First-principles data

Q: What does r2SCAN+rVV10 give for a 2D sheet of ordered ReS₁.₅Se₀.₅ (remark: doubtful: it includes the strain energy of another functional's geometry)?
A: The formation energy is -0.36 eV per atom.

Q: What does BLYP give for HfNbO₄ (P4̄m2)?
A: The formation energy is -3.00 eV per atom.

Task: estimate the MACE-MPA-0 (machine-learned potential) result for Th3P4-type hafnium(IV) nitride.
Answer: formation energy -1.67 eV per atom

Q: What does DFT-PBE give for GePbS₃Se (P1)?
A: The formation energy is -0.16 eV per atom.

Task: estimate the DFT-PBEsol result for Ge₈Ti₃W (Amm2).
Answer: formation energy -0.19 eV per atom

Q: What does DFT-PBE give for Ge₆SSe₃Te₂ (Pm) (remark: doubtful: it includes the strain energy of another functional's geometry)?
A: The formation energy is -0.16 eV per atom.

Task: estimate the revTPSS result for SiSnW (Cm) (remark: doubtful: it includes the strain energy of another functional's geometry).
Answer: formation energy 0.01 eV per atom

Task: estimate the PBE+U result for La3CrO6 (Cmc21).
Answer: formation energy -3.42 eV per atom

Q: What does WC give for MoO₉W₂ (Cmmm) (remark: doubtful: it includes the strain energy of another functional's geometry)?
A: The formation energy is -2.10 eV per atom.

Task: estimate the DFT-PBE result for TiCrCo2B2 (P-62m).
Answer: formation energy -0.53 eV per atom

Task: estimate the PET-OMat-S (machine-learned potential) result for AlGaNSb (P3m1).
Answer: formation energy -0.08 eV per atom

Q: What does DFT-PBE give for YMn12B6 (R-3m)?
A: The formation energy is -0.27 eV per atom.

Q: What does MACE-MPA-0 (machine-learned potential) give for Ca₂HfO₆Zr (Fm3̄m)?
A: The formation energy is -3.32 eV per atom.

Task: estimate the rev-vdW-DF2 result for SSeTi (P3m1).
Answer: formation energy -1.29 eV per atom

Q: What does SevenNet-0 (machine-learned potential) give for O₄PbSi (C222₁)?
A: The formation energy is -1.68 eV per atom.

Task: estimate the PET-OMat-S (machine-learned potential) result for AlGaIn₂Sb₄ (R3m).
Answer: formation energy -0.11 eV per atom